Simulation summary

Crystal, System, Method, Remark, Result
bare rutile SnO2(110), "ordered monolayer of the carboxylic acid C7H5F9O2 (R-COOH → RCOO* + H*, R = 1H,1H,2H,2H-perfluorohexyl, H* on a surface anion), 2.33 molecules per nm², 1 per cell", BEEF-vdW on rev-vdW-DF2 geometries, not checked against measurements; sensitive to the slab's thickness, energy change per molecule on reaction of the gas with the uncoated surface (negative if energy is released) -2.73 eV
bare RuAl(110), "ordered monolayer of the thiol C18H38S (R-SH → RS* + ½ H2, R = octadecyl), 3.19 molecules per nm², 2 per cell", r2SCAN+rVV10 on rev-vdW-DF2 geometries, not checked against measurements; r2SCAN+rVV10's magnetism here may be an artefact, energy change per molecule on reaction of the gas with the uncoated surface (negative if energy is released) -3.72 eV; bare-surface work function Φ_0 4.82 eV
adsorbate-free GaN(10-10), "ordered monolayer of the carboxylic acid C9H18O2 (R-COOH → RCOO* + H*, R = octyl, H* on a surface anion), 4.06 molecules per nm², 2 per cell", r2SCAN+rVV10 on rev-vdW-DF2 geometries, not checked against measurements, energy change per molecule on reaction of the gas with the uncoated surface (negative if energy is released) -3.90 eV